{"formula": "O-covered Mo(110) (0.50 ML, threefold sites, 2×1)", "case": "Hf atom (bonded to 12 C) of intact adsorbed HfCp2Me2, at a coverage of 0.89/nm²", "xc": "r2SCAN+rVV10", "remark": "at best metastable, as a reacted form is lower", "Hf-C bond length (min) [Å]": 2.24, "Hf-C bond length (max) [Å]": 2.52, "vertical offset Δz from the highest non-H atom of the pre-adsorption surface [Å]": 3.3}